Computed values

Calculations on K on Zn's site in MgZnSe2 (space group P-4m2) (an ordered alloy) with r2SCAN+rVV10 yield a unpaired electrons (charge 0) of 1 and a unpaired electrons (charge -1) of 0.0.

With r2SCAN, we obtain for aluminum-site vanadium in MgAl2O4 spinel a unpaired electrons (charge +2) of 0.0, a unpaired electrons (charge +1) of 1, a unpaired electrons (charge 0) of 2, a unpaired electrons (charge -1) of 3, a local moment on the V atom (charge +1, in its PAW sphere) of 0.97 μB and a local moment on the V atom (charge 0, in its PAW sphere) of 1.83 μB.

Calculations on Ta_C in Si2CN4 (space group #41) with r2SCAN (remark: the spin is unsure) yield a unpaired electrons (charge +2) of 1, a unpaired electrons (charge +1) of 0.0, a unpaired electrons (charge 0) of 1, a unpaired electrons (charge -1) of 0.0, a unpaired electrons (charge -2) of 1 and a unpaired electrons (charge -3) of 0.0.

Calculations on Au_Mg in MgZn3Se4 (space group #215) (alloy with ordered site occupancies) with r2SCAN (remark: the spin is unsure) yield a unpaired electrons (charge 0) of 1 and a unpaired electrons (charge -1) of 0.0.

With r2SCAN+rVV10, we obtain for Rh_Ge in Ge4SeS3 (space group #2) (ordered alloy, host site 2i (neighbors: 2 × S, 1 × Se, ⟨d⟩ = 2.48 Å)) (remark: a lower state may be missing; the spin is unsure) a unpaired electrons (charge +1) of 0.0, a unpaired electrons (charge 0) of 1, a unpaired electrons (charge -3) of 0.0 and a local moment on the Rh atom (charge 0, in its PAW sphere) of 0.54 μB.

With r2SCAN+rVV10, we obtain for Pd_i in 3R-InSe (remark: the spin is unsure; a lower state may be missing) a unpaired electrons (charge +1) of 1, a unpaired electrons (charge 0) of 0.0 and a local moment on the Pd atom (charge +1, in its PAW sphere) of 0.16 μB.

With r2SCAN, we obtain for Ba_Al in YAG (Y3Al5O12) (24d Wyckoff site with 4 oxygen neighbors, average site–O distance 1.77 Å) (remark: a lower state may be missing) a unpaired electrons (charge +3) of 0.0, a unpaired electrons (charge 0) of 1 and a unpaired electrons (charge -1) of 0.0.

Calculations on Au_Zn in MgZn7Se8 (space group #216) (alloy with ordered site occupancy, 4b crystallographic site with 4 adjacent selenium atoms, 2.47 Å away on average) with r2SCAN yield a unpaired electrons (charge 0) of 1 and a unpaired electrons (charge -1) of 0.0.

With r2SCAN, we obtain for Ca on Zr's site in ZrSiO4 (space group I41/amd) a unpaired electrons (charge 0) of 0.0, a unpaired electrons (charge -1) of 1 and a unpaired electrons (charge -2) of 0.0.

Calculations on Ru_i in GaAlSb2 (space group #115) (alloy with ordered site occupancies) with r2SCAN+rVV10 (remark: the spin is unsure; a lower state may be missing) yield a unpaired electrons (charge +2) of 0.0, a unpaired electrons (charge +1) of 1, a unpaired electrons (charge 0) of 2, a local moment on the Ru atom (charge +1, in its PAW sphere) of 0.87 μB and a local moment on the Ru atom (charge 0, in its PAW sphere) of 1.54 μB.

Calculations on Sn on Se's site in Ge4Se3S (space group P-1) (an ordered alloy, on the 2i site with 3 Ge neighbours at a mean 2.57 Å) with r2SCAN+rVV10 yield a unpaired electrons (charge +4) of 0.0, a unpaired electrons (charge +2) of 0.0 and a unpaired electrons (charge 0) of 0.0.

With r2SCAN, we obtain for Rh_Nb in ferroelectric LiNbO3 (remark: the spin is unsure; a lower state may be missing) a unpaired electrons (charge -3) of 1 and a local moment on the Rh atom (charge -3, in its PAW sphere) of 0.39 μB.

Calculations on Sr on Al's site in Ga3AlP4 (space group P-43m) (an ordered alloy) with r2SCAN (remark: the spin is unsure) yield a unpaired electrons (charge 0) of 1, a unpaired electrons (charge -1) of 0.0 and a local moment on the Sr atom (charge 0, in its PAW sphere) of 0.04 μB.

Calculations on B_O in bixbyite La2O3 with r2SCAN yield a unpaired electrons (charge +5) of 0.0, a unpaired electrons (charge +4) of 1, a unpaired electrons (charge +3) of 0.0, a unpaired electrons (charge +2) of 1, a unpaired electrons (charge 0) of 1 and a unpaired electrons (charge -1) of 0.0.

Calculations on gallium-site vanadium in GaAl7N8 (space group #8) (alloy with ordered site occupancies) with r2SCAN yield a unpaired electrons (charge +2) of 0.0, a unpaired electrons (charge +1) of 1, a unpaired electrons (charge 0) of 2, a unpaired electrons (charge -1) of 3, a local moment on the V atom (charge +1, in its PAW sphere) of 0.96 μB and a local moment on the V atom (charge 0, in its PAW sphere) of 1.80 μB.

With r2SCAN+rVV10, we obtain for Li_Mo in 2H-MoTe2 (remark: the spin is unsure) a unpaired electrons (charge 0) of 1, a unpaired electrons (charge -3) of 2, a local moment on the Li atom (charge 0, in its PAW sphere) of 0.00 μB and a local moment on the Li atom (charge -3, in its PAW sphere) of 0.00 μB.

Calculations on C_O in baddeleyite-type HfO2 (substitutional on Wyckoff letter e (multiplicity 4), CN(Hf) = 3, CN(O) = 1, overall mean neighbour distance 2.19 Å) with r2SCAN (remark: the spin is unsure) yield a unpaired electrons (charge +6) of 0.0.

Calculations on Co_As in monoclinic As2Se3 (space group #14) (4e Wyckoff site, 3 Se neighbours, mean distance 2.42 Å) with r2SCAN+rVV10 yield a unpaired electrons (charge -1) of 3 and a local moment on the Co atom (charge -1, in its PAW sphere) of 2.32 μB.

With r2SCAN+rVV10, we obtain for Cr_i in orthorhombic Sb2Se3 (remark: a lower state may be missing) a unpaired electrons (charge +3) of 3, a unpaired electrons (charge +2) of 4, a unpaired electrons (charge -1) of 3, a unpaired electrons (charge -3) of 3, a local moment on the Cr atom (charge +3, in its PAW sphere) of 2.81 μB and a local moment on the Cr atom (charge +2, in its PAW sphere) of 3.31 μB.

With r2SCAN, we obtain for Ar_i in cubic CeO2 (remark: the spin is unsure; a lower state may be missing) a unpaired electrons (charge 0) of 0.0.

Calculations on Ni_Al in Al2SbAs (space group #115) (alloy with ordered site occupancies) with r2SCAN+rVV10 yield a unpaired electrons (charge 0) of 1, a unpaired electrons (charge -1) of 2, a local moment on the Ni atom (charge 0, in its PAW sphere) of 0.85 μB and a local moment on the Ni atom (charge -1, in its PAW sphere) of 1.11 μB.

With r2SCAN, we obtain for Zn on Hf's site in HfZrO4 (space group P-1) (an ordered alloy) a unpaired electrons (charge 0) of 0.0, a unpaired electrons (charge -1) of 1 and a unpaired electrons (charge -2) of 0.0.

With r2SCAN, we obtain for Ba_Ga in Ga7AlAs8 (space group #216) (ordered alloy, 24g Wyckoff site, 4-fold As coordination, average bond length 2.46 Å) a unpaired electrons (charge +1) of 0.0, a unpaired electrons (charge 0) of 1, a unpaired electrons (charge -1) of 0.0 and a local moment on the Ba atom (charge 0, in its PAW sphere) of 0.04 μB.

Calculations on Te on S's site in zinc-blende ZnS (space group F-43m) with r2SCAN yield a unpaired electrons (charge +1) of 1 and a unpaired electrons (charge 0) of 0.0.

With r2SCAN, we obtain for Ni_Ba in rhombohedral BaTiO3 (space group #160) a unpaired electrons (charge +2) of 2, a unpaired electrons (charge +1) of 1, a unpaired electrons (charge -1) of 1, a local moment on the Ni atom (charge +2, in its PAW sphere) of 0.95 μB, a local moment on the Ni atom (charge +1, in its PAW sphere) of 0.80 μB and a local moment on the Ni atom (charge -1, in its PAW sphere) of 0.92 μB.